orthorhombic In3AlP2Sb2 (space group Pmm2, No. 25); r2SCAN; heat of formation -0.29 eV atom⁻¹
rhombohedral In5AlP6 (space group R3, No. 146); PBEsol (remark: doubtful: two programs disagree under PBEsol); heat of formation -0.26 eV atom⁻¹
tetragonal Rb2NaLiSe2 (space group P-4m2, No. 115), with the lattice vectors of Rb2NaLiS2; evGW@r2SCAN; theoretical Eg^dir 5.120 eV
rhombohedral SrPtCuZn (space group R3m, No. 160); HSEsol; density of states within about 0.2 eV of the Fermi energy 0.347 states/eV per atom; average vF 6.943 10⁵ m/s
orthorhombic Sn3SeTe2 (space group Immm, No. 71), with the lattice vectors of Pb3SeTe2; r2SCAN; avg. NN distance rNN 3.166 Å; average nearest-neighbor distance at the 6-coordinate Sn site 3.211 Å
tetragonal Sr2BiH2 (space group I4/mmm, No. 139); SevenNet-0 (machine-learned potential) (remark: doubtful: it relaxed to a cell whose proportions differ from the given one's by over 8%); Hill shear modulus 17.45 GPa; aggregate Young's modulus Y (VRH) 44.44 GPa; second-order elastic constant C11 56.59 GPa; second-order elastic constant C12 28.22 GPa; second-order elastic constant C13 21.84 GPa; second-order elastic constant C33 42.41 GPa
CsBr (space group P63/mmc); WC; mean atomic volume 46.4 Å³ per atom
monoclinic K4PdPtS4 (space group Cm, No. 8); N12; electron band mass 0.97 m₀
orthorhombic CoPdNi4 (space group Cmmm, No. 65); r2SCAN; unit-cell edge length a 3.612 Å; lattice constant b 10.73 Å; length of lattice vector c 3.535 Å; D_calc 9.696 g cm⁻³; avg. NN distance rNN 2.472 Å; shortest bond length from Co to its first coordination sphere 2.527 Å
tetragonal Nb2Ni (space group I4/mcm, No. 140), +0.8% isotropic strain within the (100) plane; PBEsol; density of states within about 0.2 eV of the Fermi energy 1.192 states/eV per atom; elastic strain energy 1.641 meV atom⁻¹; mean in-plane stress (negative in compression) 2.163 GPa
rhombohedral LaZn (space group R-3m, No. 166); PBEsol; density of states within about 0.4 eV of the Fermi energy 0.931 states/eV per atom; Hill shear modulus 28.41 GPa; aggregate Young's modulus Y (VRH) 72.42 GPa; max. Γ phonon freq. (computed cell) 123.3 cm⁻¹; Poisson's ratio (Voigt–Reuss–Hill average) 0.274; longitudinal acoustic velocity (polycrystalline average) 3.677 km s⁻¹
hexagonal Nb4InC2O (space group P-6m2, No. 187); PBEsol; incompressibility 199 GPa
orthorhombic HfZrB4 (space group Immm, No. 71), with the lattice vectors of HfTaB4; optB86b-vdW; density of states within about 0.2 eV of the Fermi energy 0.100 states/eV per atom
tetragonal Ca3BiBrCl2 (space group P4/mmm, No. 123); r2SCAN; heat of formation -2.03 eV atom⁻¹
trigonal CaAl2C2 (space group P-3m1, No. 164), at 4 GPa; PBEsol; frequency of the lowest Γ-point optical mode (negative values denote imaginary frequencies) 214.0 cm⁻¹; mean κ_lat (T = 300 K) 32.20 W/m·K; phonon thermal conductivity perpendicular to the c-axis at 300 K 37.22 W/m·K; lattice thermal conductivity in the c direction at 300 K 22.16 W/m·K; average lattice thermal conductivity of the isotopically pure crystal at 300 K 33.11 W/m·K
orthorhombic BaScAgTe2Se (space group Cmcm, No. 63); PET-MAD-S 1.6 (machine-learned potential); shear sound speed (polycrystalline) 2.041 km s⁻¹; Debye temperature ΘD from the average sound velocity 220.1 K